sodium rhenate(VII) (I4$_{1}$/a, #88), (001)-oriented surface, thickness t = 8.7 Å / MACE-MPA-0 (machine-learned potential) / surface energy γ 0.25 J/m^2
BaIn$_{2}$PtRh (P4/nmm, #129) / GGA-PBEsol / N(E) within ~0.4 eV of E$_{F}$ 0.477 states/eV per atom
Ag$_{5}$Au$_{6}$In (Immm, #71), (001)-oriented surface, thickness t = 12.2 Å / r²SCAN / surface energy γ 1.06 J/m^2
Ba$_{3}$Sn$_{4}$Zn$_{2}$ (C2/m, #12) / GGA-PBEsol / average distance from Sn to its 3 nearest neighbors 2.751 Å
C$_{4}$Nb$_{2}$TaTi (P4/mmm, #123) / r²SCAN / heat of formation -0.83 eV/atom
HgMg$_{3}$Se$_{4}$ (Pmn2$_{1}$, #31), Bi atom occupying a Hg lattice site, 1 out of 4 / PBEsol+SOC (remark: doubtful: the moment doesn't fit the electron count, so bands are partly filled on this k-mesh) / net spin magnetic moment per cell 0.867 Bohr magnetons / largest atomic spin magnetic moment 0.245 Bohr magnetons / highest atom-resolved orbital moment m$_{L}$ in absolute value 0.112 Bohr magnetons
MgO$_{6}$Sn$_{3}$Zn$_{2}$ (Cm, #8), neutral Cu interstitial, 24-atom simulation cell / r2SCAN+D3(BJ) (remark: doubtful: a label or description may not fit the structure that was computed) / maximum change in position of a host atom 0.136 Å
Zr4Ag (I4/mmm), (001) surface, 10.6 Å film / GGA-PBEsol / calculated band gap 0.00 eV